gaseous NbF4⁻, singlet, anion of: niobium tetrafluoride; ωB97X-D3(BJ); Nb-F distance (center to ligand) 1.921 Å; smallest F-Nb-F angle 90 degrees; largest F-Nb-F angle 171 degrees
proton-transfer transition state of the gas-phase ligand exchange NbF₅ + CH₃CH(CH₃)OH → Nb(CH₃CH(CH₃)O)F₄ + HF, singlet path; ωB97X-D3(BJ); Nb-F distance (breaking bond) 2.22 Å; Nb-F Mayer bond order (breaking bond) 0.40; H-O distance (breaking bond) 1.31 Å; H-O Mayer bond order (breaking bond) 0.33; Nb-O distance (forming bond) 2.00 Å; Nb-O Mayer bond order (forming bond) 0.72
exit-channel complex of the gas-phase NbF₅ + SiH₃ → NbF₄ + SiH₃F abstraction, doublet; ωB97X-D3(BJ); Nb-F distance (bond that the reaction breaks) 2.34 Å; Nb-F Mayer bond order (bond that the reaction breaks) 0.16; Si-F distance (bond that the reaction forms) 1.65 Å; Si-F Mayer bond order (bond that the reaction forms) 0.84
the gas-phase protolysis NbF5 + CH3CH(CH3)OH → Nb(CH3CH(CH3)O)F4 + HF; ωB97X-D3(BJ); Nb-F distance (reacting bond in the first reactant) 1.87 Å; Nb-F Mayer bond order (reacting bond in the first reactant) 0.93; Hirshfeld charge on the Nb in the first reactant 1.16 e; H-O distance (reacting bond in the second reactant) 0.96 Å; H-O Mayer bond order (reacting bond in the second reactant) 0.98
homogeneous gas-phase protolytic reaction between NbF₅ and H₂O₂ producing Nb(OOH)F₄ and HF; ωB97X-D3(BJ); Nb-F distance (reacting bond in the first reactant) 1.87 Å; Nb-F Mayer bond order (reacting bond in the first reactant) 0.93; Hirshfeld charge on the Nb in the first reactant 1.16 e; H-O distance (reacting bond in the second reactant) 0.97 Å; H-O Mayer bond order (reacting bond in the second reactant) 0.98
the reactant complex of the gas-phase insertion NbF5 + SiF2 → Nb(SiF3)F4, singlet; ωB97X-D3(BJ); Nb-F distance (bond that the reaction breaks) 2.09 Å; Nb-F Mayer bond order (bond that the reaction breaks) 0.38; Nb-Si distance (bond that the reaction forms) 3.17 Å; Nb-Si Mayer bond order (bond that the reaction forms) 0.06; Si-F distance (bond that the reaction forms) 1.87 Å; Si-F Mayer bond order (bond that the reaction forms) 0.54